Within r²SCAN, Ga4SeS3 [Pm] (remark: without LO-TO splitting) is found to have a highest phonon wavenumber at q = 0 (without LO–TO splitting) of 388 cm-1.